Calculations on Sn2GeSi3Sb8 (Pm) with DFT-PBEsol yield a density of 5.349 g cm⁻³, an avg. NN distance rNN of 2.650 angstrom, a length of lattice vector a of 10.28 angstrom, a unit-cell parameter b of 3.990 angstrom, a length of lattice vector c of 10.80 angstrom and a conventional unit-cell parameter β of 106.5 deg.

Calculations on a sheet of Re2S3Se with DFT-r2SCAN yield a DOS near EF (about ±0.2 eV) of 0.245 states/eV per atom.

With RPBE, we obtain for C3Si (P-4m2) (+2% biaxial strain in the (001) plane, other dimensions held) a minimum optical phonon frequency ω_min at the Γ point (imaginary modes negative) of 470.4 cm-1 and a direction-averaged optical dielectric constant of 7.239.

With SevenNet-l3i5 (machine-learned potential), we obtain for Li2TaNbO6 (R3, #146) (-2% biaxial strain in the (0001) plane) a mean atomic volume of 10.7 Å³/atom.

Calculations on SnPt2S3Se3 (P3m1) with PET-OMat-S+D3(BJ) (machine-learned potential) (remark: doubtful: it relaxed to a cell whose proportions differ from the given one's by over 8%) yield a bulk modulus of 56 GPa.

Calculations on PbMgSeTe (P3m1, #156) (at 1.5 GPa) with revTPSS yield a CBM effective mass of 0.41 m_e.

With r2SCAN+rVV10, we obtain for MgCr2O4 (Fd-3m, #227) (at 5 GPa) a ν_VRH of 0.339, an isotropic aggregate VP of 8.521 km s⁻¹, a polycrystalline transverse sound velocity of 4.202 km s⁻¹ and a Debye temperature from elastic constants of 649.4 K.

Calculations on α-NaH2N (+3% uniaxial strain along [001]) with PBEsol+D3(BJ) yield a calculated min. direct gap of 2.016 eV.

Calculations on ZnSiN2 (P3m1) with MACE-MPA-0 (machine-learned potential) yield a minimum optical phonon frequency ω_min at the Γ point (imaginary modes negative) of 162.0 cm-1.

Calculations on Ir2NiSi6 (I4/mmm) with PET-OMat-S (machine-learned potential) yield a mean atomic volume of 14.8 Å³/atom.

With SevenNet-l3i5 (machine-learned potential), we obtain for SrFeNO2 (P4/mmm, #123) a mean atomic volume of 11.9 Å³/atom.

With DFT-r2SCAN, we obtain for Al3AsSb2 (Imm2) a CBM effective mass of 0.38 m_e.

With PET-OMat-S (machine-learned potential), we obtain for Cd4HgTe5 (Imm2, #44) a minimum optical phonon frequency ω_min at the Γ point (imaginary modes negative) of 22.04 cm-1.

Calculations on HfZr3O8 (R-3m, #166) with DFT-r2SCAN (remark: doubtful: it includes the strain energy of another functional's geometry) yield a formation energy of -3.77 eV/atom.

Calculations on TaVN2 (P-6, #174) (-0.75% uniaxial strain along [0001]) with DFT-PBE yield a mean ε_trans of 0.133 %.

With PBE+D3(BJ), we obtain for nevskite (BiSe) a formation energy of -0.33 eV/atom. Experimentally, it has a formation enthalpy of -44 kJ/mol (298.15 K, solution calorimetry).